First-principles data

| Formula | Symmetry | Case | Functional | Result |
|---|---|---|---|---|
| monoclinic In₂Ge₂O₇ | - | - | DFT-r2SCAN | first-shell In bond distance (max.) 2.231 Å |
| In₂O₃ | C2/m | +1.5% uniaxial strain along [100] | DFT-HSE06 | first-shell In bond distance (max.) 2.534 Å; mean transverse strain ε_trans -0.520 % |
| AlInGa2As3Sb | Amm2 | +3% biaxial strain in the (001) plane | DFT-r2SCAN | first-shell In bond distance (max.) 2.723 Å; out-of-plane strain normal to (001) -2.890 % |
| InAl₂PAs₂ | Imm2 | at 2 GPa | DFT-PBEsol | first-shell In bond distance (max.) 2.608 Å; relative volume variation -2.637 % |
| CuInSSe | I212121 | -2.25% uniaxial strain along [001] | DFT-r2SCAN | first-shell In bond distance (max.) 2.592 Å; mean transverse strain ε_trans 0.900 % |
| RbTlIn₂Cl₄ | P2/m | +1.2% biaxial strain in the (010) plane | DFT-r2SCAN | first-shell In bond distance (max.) 3.262 Å; out-of-plane strain normal to (010) -1.384 % |
| CdInGaSe2Te2 | C2 | at 2 GPa | DFT-r2SCAN | first-shell In bond distance (max.) 2.770 Å; relative volume variation -5.531 % |
| SrIn₂I₄ | C2/m | at 2 GPa | DFT-r2SCAN | first-shell In bond distance (max.) 3.931 Å; relative volume variation -12.68 % |
| In2BiSbS2 | Cm | -3% uniaxial strain along [010] | r2SCAN+D3(BJ) | first-shell In bond distance (max.) 2.858 Å; mean transverse strain ε_trans 0.897 % |
| In3AlP3Sb | Pmm2 | +1% biaxial strain in the (100) plane | DFT-HSE06 | first-shell In bond distance (max.) 2.793 Å; out-of-plane strain normal to (100) -0.625 % |
| Cu2In | C2/c | +2.4% biaxial strain in the (010) plane | DFT-r2SCAN | first-shell In bond distance (max.) 2.961 Å; out-of-plane strain normal to (010) -2.533 % |